Computed values

tetragonal Al1 Ga1 Pd2 Sr1 [P4/nmm, tetragonal] was studied in DFT-r2SCAN, where its heat of formation equals -0.77 eV/atom.

Within DFT-r2SCAN, monoclinic Co1 In1 S3 Ti1 [P2_1/m, monoclinic] is found to have a heat of formation of -0.94 eV/atom.

Within DFT-r2SCAN, monoclinic Al4 In2 Y3 [C2/m, monoclinic] is found to have a heat of formation of -0.53 eV/atom.

Within r²SCAN+rVV10, monoclinic CH6N2 [P2_1/c, monoclinic] is found to have a heat of formation of -0.11 eV/atom.

Within DFT-r2SCAN, orthorhombic Ca2 N4 Na1 Re1 [Pmn2_1, orthorhombic] is found to have a heat of formation of -0.93 eV/atom.

Within DFT-r2SCAN, tetragonal Hf4 Sc1 Zn5 [P4/mmm, tetragonal] is found to have a heat of formation of -0.27 eV/atom.

orthorhombic Ga3 Ge1 Y3 [Imm2, orthorhombic] was studied in DFT-r2SCAN, where its heat of formation equals -0.80 eV/atom.

Within DFT-r2SCAN, FePd5Ag2 [I4/mmm] is found to have a heat of formation of -0.11 eV/atom.

Within DFT-r2SCAN, orthorhombic Mg2 Rh2 Zr1 [Cmmm, orthorhombic] is found to have a heat of formation of -0.59 eV/atom.

trigonal Bi2 Hf1 P2 Zr3 [P3m1, trigonal] was studied in DFT-r2SCAN, where its heat of formation equals -1.07 eV/atom.

Within r²SCAN+rVV10, triclinic H2 S1 Se1 Si1 [P1, triclinic] is found to have a heat of formation of -0.32 eV/atom.

triclinic C26H22N6S8 [P-1, triclinic] was studied in r²SCAN+rVV10, where its heat of formation equals 0.09 eV/atom.